[DFT-HSE06] Pt2SnO6 [C2/m, monoclinic]: mean atomic volume = 13 Å³ per atom
[DFT-r2SCAN] CaLaC4 [I41/amd, tetragonal]: magnetic moment = 0.0 μB per atom
[an NMR calculation (GIPAW in r2SCAN-L, calibrated on measured shifts)] Cu4Si5S8 [I-4m2, tetragonal], element: Si: average ²⁹Si chemical shift = -13 ppm
[DFT-r2SCAN] Sc4CN3 [Pm-3m, cubic]: shear modulus of elasticity = 140 GPa, Young modulus = 341 GPa
[a fit to the RPA's screening (on r2SCAN's bands)] Y4Al4O11 [P1, triclinic]: screening parameter μ = 1.44 Å⁻¹
[DFT-r2SCAN] ReO3 [P6/mmm, hexagonal] (remark: the magnetic order is undecided): highest magnetic moment on any atom = 0.15 μB, magnetisation μ0M = 0.07 T, spin polarization ratio at the Fermi energy (absolute value) = 67 %, energy change from FM to the most stable non-FM ordering = -1 meV per magnetic atom
[r2SCAN+rVV10] (SF3)(BF4) [Pnma, orthorhombic]: formation energy = -2.4 eV per atom [observed: (SF3)(BF4) (phase not stated): formation enthalpy -2025 kJ/mol (298 K)]
[DFT-HSE06] KMnCrO4F [Pna21, orthorhombic]: calculated smallest direct band-gap energy Eg,dir = 1.86 eV